hexagonal Ta₄SnC₂P (space group P6̄m2, no. 187) by r2SCAN -> calculated E_g (with SOC) 0.00 eV
tetragonal RhPdZnSn (space group I4̄m2, no. 119) by r2SCAN -> calculated E_g (with SOC) 0.00 eV
tetragonal Ti₂AuIn (space group P4/mmm, no. 123) by r2SCAN -> calculated E_g (with SOC) 0.00 eV
tetragonal BaPt₂Al₂ (space group I4/mmm, no. 139) by r2SCAN -> calculated E_g (with SOC) 0.00 eV